DFT results

| formula | symmetry | system | theory | result |
|---|---|---|---|---|
| CoSb2-type IrN2 | - | - | r2SCAN meta-GGA | atomic volume 9 Å³/atom |
| CoPd3 | Pnma | - | r2SCAN meta-GGA | B0 175 GPa |
| GaP | - | - | the study of doping limits (r2SCAN, against HSE06's band edges) | n-type dopability limit below the conduction-band minimum (CBM) -0.144 eV; EF − EV at the p-type doping limit -0.82 eV |
| tetragonal Ti4TaN4 | I4/m, no. 87 | compare: mixture | BEEF-vdW against the same mixture relaxed again | BEEF-vdW decomposition energy ΔEd (compound minus competing-phase mixture) 35 meV/atom |
| orthorhombic Ba2CuF6 | Cmce, no. 64 | (0 0 1) face | r2SCAN+U+rVV10 | surface energy γ 0.7 J/m2 |
| SrCuScTe3 | Cmcm | - | HSE06 hybrid DFT | theoretical smallest valence-to-conduction band separation at the same k-point 1.22 eV |
| monoclinic Ba3LaO4 | C2/m, no. 12 | - | r2SCAN meta-GGA | theoretical bandgap 0.0 eV |
| orthorhombic MgF2 | Pbcn, no. 60 | (0 2 1) face | r2SCAN meta-GGA | surface energy γ 0.9 J/m2 |
| cubic Na3GeTaSi3O12 | Ia-3, no. 206 | - | HSE06 hybrid DFT | theoretical bandgap 5.4 eV |
| monoclinic ZnBeGe2N4 | Pc, no. 7 | - | HSE06 hybrid DFT | theoretical smallest valence-to-conduction band separation at the same k-point 4.02 eV; theoretical band gap including spin-orbit coupling 4.02 eV |
| rhombohedral GdLuI6 | R3, no. 146 | - | r2SCAN+rVV10 | atomic volume 42 Å³/atom |
| rhombohedral La8Ge3SbTe4 | R-3m, no. 166 | - | r2SCAN+rVV10 | B0 58 GPa |